DFT results

| formula | symmetry | functional | result |
|---|---|---|---|
| TiMoN | P4/nmm | DFT (r2SCAN) | absorptive part ε$_2$ of the interband dielectric function averaged from 800 to 2500 nm 30 |
| Ca$_2$Au$_7$In | P$\bar{4}$m2 | DFT (r2SCAN) | Fermi-level density of states 0.31 per eV per atom |
| niobium monoboride (NbB) | Pnma | DFT (r2SCAN) | Fermi-level density of states 0.20 per eV per atom |
| CaFe$_2$Si$_2$B | P4/mmm | DFT (r2SCAN) | reflectance dip wavelength 470 nm; reflectance at the local minimum of the reflection spectrum 39 % |